First-principles data

Q: What does DFT-r2SCAN give for gamma-barium pentafluoroaluminate?
A: The energy above hull is 9 meV/atom, the cohesive energy is 5.49 eV/atom and the density is 4.59 g/cm³.
As measured, BaAlF5 (α, orthorhombic, P212121) has a density of 4.53 g/cm³ (powder).

Task: estimate the HSE06 + spin-orbit coupling result for electron carriers in ordered ZnSn0.5Si0.5As2 (I-42m, #121).
Answer: Seebeck coefficient at 600 K (doping 1e+18 per cm³) -442 μV/K, Seebeck coefficient at 600 K (doping 1e+19 per cm³) -250 μV/K and Seebeck coefficient at 600 K (doping 1e+20 per cm³) -99 μV/K

Q: What does DFT-HSE06 give for CuCr2O4 (I41/amd)?
A: The electronic permittivity is 5.36, the refractive index is 2.32, the birefringence is 0.064, the reflectance below the gap is 0.158 and the electronic polarisability is 10.1 Å³ per formula unit.

Task: estimate the PBEsol+U result for PtEu2BaO5 (P-4b2, #117).
Answer: electronic permittivity 5.89, ionic permittivity 24.0, refractive index 2.43, birefringence 0.098, reflectance below the gap 0.173 and electronic polarisability 19.0 Å³ per formula unit

Q: What does HSE06 + spin-orbit coupling give for holes in CaSn4Te5 (I4/mmm)?
A: The highest power factor over relaxation time (300 K) is 17 ×10¹⁰ W/(m K² s), the highest power factor over relaxation time (600 K) is 43 ×10¹⁰ W/(m K² s) and the highest power factor over relaxation time (900 K) is 72 ×10¹⁰ W/(m K² s).

Q: What does DFT-r2SCAN give for defect chalcopyrite cadmium thiogallate (I-4, #82)?
A: The mean on site force constant (Cd) is 95 N/m, the mean on site force constant (Ga) is 185 N/m and the mean on site force constant (S) is 148 N/m.

Task: estimate the DFT-r2SCAN result for Nb5Ge3 (I4/mcm) (at 300 K).
Answer: frequency below which heat is carried (50%) 91 cm-1 and frequency below which heat is carried (90%) 193 cm-1

Q: What does r²SCAN and r²SCAN+rVV10 give for Bi3B5O12 (Pnma, #62)?
A: The static dielectric constant is 13.7.

Q: What does DFT-r2SCAN give for ScP5 (P21/m)?
A: The electronic permittivity is 13.9, the ionic permittivity is 1.87, the refractive index is 3.73, the birefringence is 0.206, the reflectance below the gap is 0.333 and the electronic polarisability is 21.8 Å³ per formula unit.

Q: What does r²SCAN+rVV10 give for AgHoTe2 (P-421m, #113)?
A: The mean phonon frequency (Ag) is 69 cm-1, the mean phonon frequency (Ho) is 92 cm-1 and the mean phonon frequency (Te) is 106 cm-1.

Task: estimate the DFT-r2SCAN result for Ca2CN2F2 (P-3m1, #164).
Answer: energy above hull 11 meV/atom, cohesive energy 5.70 eV/atom and density 2.66 g/cm³

Task: estimate the r²SCAN+rVV10 result for C7H5Br2O2Re (P21/m).
Answer: mean on site force constant (Re) 614 N/m, mean on site force constant (H) 230 N/m, mean on site force constant (C) 747 N/m, mean on site force constant (O) 571 N/m and mean on site force constant (Br) 73 N/m

Task: estimate the r²SCAN + spin-orbit coupling result for electron carriers in GaNaK2As2 (Ibam, #72).
Answer: highest power factor over relaxation time (with a coefficient of at least 100 microvolt per K, 300 K) 18 ×10¹⁰ W/(m K² s)

Task: estimate the DFT-r2SCAN result for double perovskite RuTmSr2O6 (remark: 4f levels left out).
Answer: calculated band gap 1.05 eV

Task: estimate the r²SCAN + spin-orbit coupling result for YCu2ScTe4 (P2/m) (remark: The undoped crystal's own electrons and holes change the coefficient by 10 μV/K or more up to 10¹⁸ per cm³ at 300 K, up to 10¹⁹ at 600 K and up to 10²⁰ at 900 K, and the second set's often at heavier doping and lower temperature too. Those values hang on the gap, and on giving electrons and holes the same relaxation time. r2SCAN usually makes a gap too narrow. HSE06 gives these bands a gap of 0.49 eV).
Answer: undoped conductivity over relaxation time (300 K) 0.070 ×10¹⁸ per Ω m s, undoped conductivity over relaxation time (600 K) 0.69 ×10¹⁸ per Ω m s and undoped conductivity over relaxation time (900 K) 2.0 ×10¹⁸ per Ω m s

Task: estimate the r²SCAN+rVV10 result for CdSmCsSe3 (Cmcm, #63) (at 300 K).
Answer: frequency below which heat is carried (50%) 38 cm-1 and frequency below which heat is carried (90%) 120 cm-1